[rev-vdW-DF2] reaction SiH3Cl* → SiH3* + Cl* on Ni/Si-terminated NiSi(111) precovered with 6.9 Cl per nm², simulation cell of 1.16 nm² in the surface plane (remark: the surface itself rearranges; the layer rearranges into a higher form than its reference, and a lower one may exist; DFT didn't follow the whole path): breaking Si-Cl bond distance at the TS = 2.51 Å, ν‡ (magnitude of the imaginary frequency, fixed slab) = 125 1/cm, Bader charge on the adsorbate in the transition state (net) = -0.17 e, E_ZPE(TS) − E_ZPE(IS) = -0.01 eV